Task: estimate the r²SCAN result for an O atom (bonded to 2 In and 1 Ga; 2.68 Å from the defect) at an O vacancy holding one H (charge +1; as H on metal; the missing O was bonded to 1 In, 1 Ga and 1 Zn; nearest metals Ga at 2.0 Å, Zn at 2.0 Å, In at 2.5 Å, Zn at 3.2 Å and In at 3.4 Å) in glassy InGaZnO4 (remark: such values missed their lab check; a learned potential made the glass).
Answer: ¹⁷O quadrupolar coupling constant C_Q 4.62 MHz and η_Q 0.57